When orthorhombic CrZnK2F7 (Imma) is calculated with r²SCAN, the net spin moment is 0.27 Bohr magnetons per atom.
When a 2D sheet of HfSeTe (+3% in-plane biaxial strain) is calculated with PBEsol, the average nearest-neighbor distance is 2.743 Å, the thickness between the outermost atoms is 3.233 Å, the shortest center-to-vertex distance in the Se coordination polyhedron is 2.669 Å and the first-shell Se bond distance (max.) is 2.669 Å.